| Compound | Theory | Remark | Zero-frequency dielectric constant |
|---|---|---|---|
| a-Sn0.7Si0.3O2 | DFT (r2SCAN) | a learned potential made the glass | 12.002 |
| a-In2O3-SnO2-SiO2 (31.7 mol% SnO2 and 9.5 mol% SiO2, balance In2O3) | DFT (r2SCAN) | a learned potential made the glass | 16.801 |
| amorphous Zr69Al19Hf6Y6 oxide | DFT (r2SCAN) | a learned potential made the glass | 20.646 |
| a-Ge9In14Se71Sn6 | DFT (r2SCAN) | a learned potential made the glass | 13.498 |